First-principles data

We ran PET-OMat-S (machine-learned potential) on Pb$_{3}$SnIn$_{2}$Fe$_{6}$ (Imm2) (remark: not the ground state) and found that its V/N is 19.2 Å³ per atom.

We ran r²SCAN on Ta$_{2}$PbBaO$_{6}$ (P4/mmm) and found that its V/N is 13.6 Å³ per atom.

When Hg$_{2}$MgS$_{3}$ (Cm) is calculated with N12, the V/N is 24.4 Å³ per atom.

We ran r²SCAN on VNbZr$_{2}$O$_{8}$F$_{2}$ (Cm) and found that its V/N is 14.2 Å³ per atom.

When Ba2La2SiGe3 (Cm) is calculated with HSE06, the V/N is 29.9 Å³ per atom.

When BiAg$_{2}$SbF$_{8}$ (I4/mmm) is calculated with WC, the V/N is 14.9 Å³ per atom.

We ran r²SCAN on NbZr$_{5}$B$_{3}$C$_{2}$ (C2/m) and found that its V/N is 14.8 Å³ per atom.

When Ga$_{7}$Cu$_{2}$Sr$_{3}$ (C2/m) is calculated with r2SCAN+rVV10, the V/N is 19.8 Å³ per atom.

When YNi4Si (Cmmm) is calculated with SG4, the V/N is 13.2 Å³ per atom.

When NaAgC2 (P4/mmm) is calculated with PBEsol, the V/N is 18.2 Å³ per atom.

When Pt2CoNiAl6 (Pm) is calculated with PBEsol, the V/N is 14.7 Å³ per atom.

We ran r²SCAN on OsRu$_{3}$P$_{2}$O$_{10}$ (C2/m) and found that its V/N is 11.5 Å³ per atom.

When MnAg$_{3}$F$_{7}$ (Cm) is calculated with PET-OMat-S (machine-learned potential), the V/N is 15.0 Å³ per atom.

When Ag$_{2}$NaCl$_{3}$ (I4/mmm) is calculated with HSE06, the V/N is 22.2 Å³ per atom.

We ran SevenNet-0 (machine-learned potential) on Al5PSb4 (I-4) and found that its V/N is 27.9 Å³ per atom.

We ran r2SCAN+D3(BJ) on Sn$_{3}$Ge$_{2}$Se$_{10}$ (C2/m) and found that its V/N is 24.9 Å³ per atom.